Computed values

Sc5O3N3 [Cmcm] was studied in r²SCAN, where its mass density equals 4.21 g cm⁻³, its decomposition energy (negative if stable) equals 86 meV atom⁻¹ and its E$_{coh}$ equals 6.77 eV atom⁻¹. Hf$_{7}$TaC$_{8}$ [Fm-3m] was studied in r²SCAN, where its formation energy per atom equals -1.06 eV atom⁻¹. CsNaO [P2$_{1}$3] was studied in GGA-PBEsol, where its bulk elastic modulus equals 28 GPa. Within r²SCAN, the (111) surface of Ba3InN [Pm-3m] is found to have a work function Φ of 2.44 eV. Ni$_{6}$GaTe$_{2}$ [Cmmm] was studied in r²SCAN, where its bulk elastic modulus equals 112 GPa. Within r2SCAN+rVV10, Ba4AgAsSe2 [P4/mmm] is found to have a bulk elastic modulus of 35 GPa. Within r²SCAN, the (112) surface plane of LaNiGa$_{3}$ [I4mm] (remark: on the Ni side of (112), next to La and Ni) is found to have a r2SCAN dissociative adsorption energy of H$_{2}$O (adjacent fragments) of -1.56 eV. Within HSE, LaMgPO [P4/nmm] is found to have a theoretical minimum direct energy gap of 2.27 eV, a mass density of 4.49 g cm⁻³ and a decomposition energy (negative if stable) of 136 meV atom⁻¹.